DD-RSH-CAM predicts that strontium thiogallate [I422, No. 97] has a calculated electronic band gap of 4.72 eV. Experiment gives SrGa2S4 (orthorhombic, Fddd) a band gap of 4.4 eV.
DFT (PBEsol) gives Cd5Se3Te2 [Imm2] a frequency of the lowest Γ-point optical mode (negative values denote imaginary frequencies) of 29.92 cm⁻¹.
DFT (PBEsol) predicts that Hg3S2Te2Zn [Amm2, No. 38] has a Debye temperature from elastic constants of 157.1 K.
MS-B86bl predicts that Nb4Ta3 [I4/mmm, No. 139] (under biaxial strain of -0.8% in the (001) plane) has a N(E) within ~0.2 eV of EF of 1.451 states/eV per atom, an E(ε) − E(0) of 1.521 meV atom⁻¹ and a direction-averaged in-plane stress σip (positive for tension) of -1.648 GPa.